Ge4SSe3 in Pm, +1% uniaxial strain along [001], other dimensions held by rev-vdW-DF2 -> average nearest-neighbor distance 2.545 Å, shortest Se–neighbor distance in the first coordination shell 2.587 Å, largest Se–ligand distance in the first coordination shell 2.603 Å
Bi₂Te₂S in No. 166, ε_biax = +1.6% in the (0001) plane, all other strains zero by PBE+D3(BJ) -> average nearest-neighbor distance 3.029 Å, shortest Bi–neighbor distance in the first coordination shell 3.013 Å, largest Bi–ligand distance in the first coordination shell 3.052 Å
MoSi₃C₄ in No. 156, +1.5% shear, axes [112̄0] and [11̄00] by PBEsol -> average nearest-neighbor distance 1.897 Å, shortest Si–neighbor distance in the first coordination shell 1.878 Å, largest Si–ligand distance in the first coordination shell 1.919 Å
germanium monosulfide (GeS) in No. 62, in the unit cell of GeSe by rVV10 -> average nearest-neighbor distance 2.465 Å, ⟨d⟩ from the S site to its 3 NNs 2.527 Å
PdPt₂Co₃O₆ in No. 12, ε_biax = +2.4% in the (001) plane, all other strains zero by PBEsol -> average nearest-neighbor distance 1.933 Å, shortest Pt–neighbor distance in the first coordination shell 1.996 Å, largest Pt–ligand distance in the first coordination shell 1.996 Å
VW₂MoS₈ in No. 156, in the unit cell of TaW₂MoS₈ by PBE+D3(BJ) -> average nearest-neighbor distance 2.400 Å, ⟨d⟩ from the V site to its 6 NNs 2.361 Å
HfSi₅N₈ in No. 82, in the unit cell of HfGe₅N₈ by r2SCAN -> average nearest-neighbor distance 1.828 Å, ⟨d⟩ from the Si site to its 4 NNs 1.844 Å
CaInGe in No. 189, in the unit cell of CaCdGe by r2SCAN -> average nearest-neighbor distance 2.858 Å, ⟨d⟩ from the In site to its 12 NNs 3.180 Å
ordered TiSe₁.₅S₀.₅, 2D slab, strained +4.5% along both in-plane axes by PBE -> average nearest-neighbor distance 2.527 Å, separation of the outermost nuclei along the surface normal 3.160 Å, shortest Ti–neighbor distance in the first coordination shell 2.439 Å, largest Ti–ligand distance in the first coordination shell 2.711 Å
CoNi2Si6 in P-3m1, +1.5% biaxial strain in the (0001) plane, other dimensions held by PBE -> average nearest-neighbor distance 2.334 Å, shortest Co–neighbor distance in the first coordination shell 2.295 Å, largest Co–ligand distance in the first coordination shell 2.351 Å
germanium selenide (GeSe), 2D slab, strained +2.25% along both in-plane axes by LDA -> average nearest-neighbor distance 2.544 Å, separation of the outermost nuclei along the surface normal 2.725 Å, shortest Se–neighbor distance in the first coordination shell 2.544 Å, largest Se–ligand distance in the first coordination shell 2.604 Å
GaSbTe3, sheet by PBE -> average nearest-neighbor distance 2.894 Å, separation of the outermost nuclei along the surface normal 7.290 Å, lattice parameter a 4.124 Å, unit-cell edge length b 7.264 Å, ⟨d⟩ from the Ga site to its 6 NNs 2.938 Å
Tb₃Al in No. 221, +2% uniaxial deformation along [111], cell otherwise fixed by PBE -> average nearest-neighbor distance 3.351 Å, shortest Al–neighbor distance in the first coordination shell 3.351 Å, largest Al–ligand distance in the first coordination shell 3.396 Å
ZnSiN2 in R3m, on the lattice of ZnGeN2 by LDA -> average nearest-neighbor distance 1.809 Å, ⟨d⟩ from the Si site to its 4 NNs 1.864 Å
WVC2 in Pmm2, +1.2% shear strain between [001] and [100] by r2SCAN -> average nearest-neighbor distance 2.139 Å, shortest W–neighbor distance in the first coordination shell 2.158 Å, largest W–ligand distance in the first coordination shell 2.181 Å
VNbO4 in Cmmm, -3% uniaxial strain along [100], other dimensions held by PBEsol -> average nearest-neighbor distance 1.946 Å, shortest Nb–neighbor distance in the first coordination shell 1.948 Å, largest Nb–ligand distance in the first coordination shell 2.006 Å
TaNb2VO10 in Amm2, +2% biaxial strain in the (100) plane, other dimensions held by PBEsol -> average nearest-neighbor distance 1.819 Å, shortest O–neighbor distance in the first coordination shell 1.718 Å, largest O–ligand distance in the first coordination shell 2.000 Å
SrCaHfTiO6 in F-43m, on the lattice of SrCaHfFeO6 by PBE -> average nearest-neighbor distance 2.097 Å, ⟨d⟩ from the Ti site to its 6 NNs 1.914 Å
In₆As₅Sb in No. 6, +1.5% shear, axes [010] and [100] by r2SCAN (remark: doubtful: the k-mesh, or the interpolation on it, may be too coarse) -> average nearest-neighbor distance 2.656 Å, shortest In–neighbor distance in the first coordination shell 2.627 Å, largest In–ligand distance in the first coordination shell 2.806 Å
Na₃In in No. 225, in the unit cell of Na₃Hg by PBEsol -> average nearest-neighbor distance 3.285 Å, ⟨d⟩ from the In site to its 8 NNs 3.285 Å
MnVO₃ in No. 148, in the unit cell of MnNiO₃ by PBE -> average nearest-neighbor distance 1.899 Å, ⟨d⟩ from the V site to its 6 NNs 1.946 Å
YAl2 in Fd-3m, on the lattice of CaAl2 by PBEsol -> average nearest-neighbor distance 2.972 Å, ⟨d⟩ from the Y site to its 16 NNs 3.332 Å
ordered Sn₀.₅Ge₀.₅Te, 2D slab, strained +4% along both in-plane axes by PBEsol -> average nearest-neighbor distance 2.783 Å, separation of the outermost nuclei along the surface normal 2.935 Å, shortest Te–neighbor distance in the first coordination shell 2.707 Å, largest Te–ligand distance in the first coordination shell 3.379 Å
NaHZnP2O7 in P-1, +3% uniaxial strain along [100], other dimensions held by PBE -> average nearest-neighbor distance 1.574 Å, shortest Na–neighbor distance in the first coordination shell 2.447 Å, largest Na–ligand distance in the first coordination shell 2.826 Å